DFT results

Compound	System	Theory	Remark	Shortest O–Sn bond [Å]	Maximum O–Sn bond length [Å]	O(surface)-Ga(adsorbate) bond distance [Å]
hydroxylated SnO<sub>2</sub>(110) surface of rutile carrying 4.7 terminal plus 4.7 bridging OH per nm²	surface O atom (bonded to 2 Sn, and to Ga of the adsorbate; 0.7 Å below the adsorbate-free surface's top heavy atom) beside the adsorbed product of the step O-H* + GaEt3 → O-GaEt2* + C2H6, adsorbate coverage of 0.78 per nm²	r2SCAN+rVV10	the product may have lower forms	2.05	2.06	1.95